DFT-r2SCAN run on orthorhombic Ti₅Ge₂As₂ [Cmce] finished: color coordinate L* = 71, colour parameter a* = 4, CIELAB b* = -1, C* = 4
DFT-r2SCAN run on Y4Ir7Si6 [Im-3m] finished: V/N = 16.6 Å3/atom
DFT-r2SCAN run on tetragonal Rh₂ZnB₂ [I4/mmm] finished: DOS at E_F = 0.23 per eV per atom
DFT-r2SCAN run on tetragonal Nb₃CrRu₂ [P4/mmm] finished: shortest Nb–Cr distance = 2.66 Å, shortest Nb–Ru distance = 2.71 Å
DFT-HSE06 run on cubic InCrCl₃ [Pm-3m] finished: calculated energy gap for one spin direction = 4.31 eV
DFT-r2SCAN run on monoclinic LiAs [P2₁/c] finished: elastic tensor component C44 = 19.5 GPa, elastic tensor component C55 = 15.6 GPa, elastic tensor component C66 = 24.1 GPa, elastic tensor component C15 = 3.0 GPa, elastic tensor component C25 = 3.7 GPa, elastic tensor component C35 = 8.0 GPa
DFT-r2SCAN run on orthorhombic Ti₂Mo [Pnma] finished: volume-normalised absorption cross-section of a small spherical particle in water over 400–700 nm = 9.7 μm²/μm³, volume-normalised absorption cross-section of a small spherical particle in water over 700–1350 nm = 3.5 μm²/μm³
r2SCAN+rVV10 run on LiYUS4 [Imma] finished: formation energy = -1.94 eV atom⁻¹
DFT-r2SCAN run on monoclinic Ba₂MgAl₂ [C2/m] finished: unscreened intraband plasma energy = 2.13 eV, smallest principal Drude plasma energy ħω_p = 1.82 eV, lowest-energy plasmon = 9.62 eV, percentage of solar radiation absorbed by an opaque slab = 47 %, visible light transmittance of a 10 nm film = 28 %, spectral width of the indefinite-permittivity range = 0.00 eV
r2SCAN+rVV10 run on SrCa2YSe4 [P2/m] finished: formation energy = -2.24 eV atom⁻¹
r2SCAN+U run on Sr4NiRh3O12 [Im-3m] finished: V/N = 12.2 Å3/atom
DFT-r2SCAN run on orthorhombic CaLaNi₂Ge₄ [Amm2] finished: mean Bader basin volume V_Bader of Ca = 13.7 Å³, mean Bader basin volume V_Bader of La = 21.4 Å³, mean Bader basin volume V_Bader of Ni = 15.0 Å³, mean Bader basin volume V_Bader of Ge = 21.4 Å³